{"formula": "tetragonal Ge3Ni4SiY2", "sg": "P-4m2", "xc": "r2SCAN meta-GGA", "average Bader volume of Y [Å^3]": 14.7, "average Bader volume of Ni [Å^3]": 14.5, "average Bader volume of Ge [Å^3]": 17.4, "average Bader volume of Si [Å^3]": 15.1}
{"formula": "AgAl2Se4", "sg": "I-4", "xc": "r2SCAN+rVV10", "average Bader volume of Ag [Å^3]": 21.9, "average Bader volume of Al [Å^3]": 6.3, "average Bader volume of Se [Å^3]": 35.2}
{"formula": "tetragonal Pd8Ti", "sg": "I4/mmm", "xc": "r2SCAN meta-GGA", "average Bader volume of Ti [Å^3]": 9.3, "average Bader volume of Pd [Å^3]": 15.5}
{"formula": "orthorhombic FNb3O7", "sg": "Pnma", "xc": "r2SCAN meta-GGA", "average Bader volume of Nb [Å^3]": 9.4, "average Bader volume of O [Å^3]": 15.6, "average Bader volume of F [Å^3]": 16.4}
{"formula": "ZnInMoF6", "sg": "P312", "xc": "r2SCAN+U", "average Bader volume of Zn [Å^3]": 8.8, "average Bader volume of In [Å^3]": 30.8, "average Bader volume of Mo [Å^3]": 13.3, "average Bader volume of F [Å^3]": 15.9}
{"formula": "tetragonal PdSn2", "sg": "I41/acd", "xc": "r2SCAN meta-GGA", "average Bader volume of Pd [Å^3]": 19.8, "average Bader volume of Sn [Å^3]": 22.9}
{"formula": "CaCuSb", "sg": "P63/mmc", "xc": "r2SCAN meta-GGA", "average Bader volume of Ca [Å^3]": 14.5, "average Bader volume of Cu [Å^3]": 19.3, "average Bader volume of Sb [Å^3]": 36.3}
{"formula": "monoclinic CPd2Y6", "sg": "P21/c", "xc": "r2SCAN meta-GGA", "average Bader volume of Y [Å^3]": 19.9, "average Bader volume of Pd [Å^3]": 40.2, "average Bader volume of C [Å^3]": 19.8}
{"formula": "MnOs2O8", "sg": "P-1", "xc": "r2SCAN+rVV10", "average Bader volume of Mn [Å^3]": 8.1, "average Bader volume of Os [Å^3]": 11.5, "average Bader volume of O [Å^3]": 13.5}
{"formula": "orthorhombic Ag5Br2PTe4", "sg": "Amm2", "xc": "r2SCAN+rVV10", "average Bader volume of Ag [Å^3]": 22.1, "average Bader volume of P [Å^3]": 20.4, "average Bader volume of Te [Å^3]": 33.6, "average Bader volume of Br [Å^3]": 30.8}
{"formula": "trigonal F9HgK3Zn2", "sg": "P-3m1", "xc": "r2SCAN meta-GGA", "average Bader volume of K [Å^3]": 19.2, "average Bader volume of Hg [Å^3]": 17.2, "average Bader volume of Zn [Å^3]": 8.3, "average Bader volume of F [Å^3]": 14.5}
{"formula": "Ca2MgAg4Ga3", "sg": "P-4m2", "xc": "r2SCAN meta-GGA", "average Bader volume of Ca [Å^3]": 15.1, "average Bader volume of Mg [Å^3]": 7.5, "average Bader volume of Ag [Å^3]": 26.7, "average Bader volume of Ga [Å^3]": 22.0}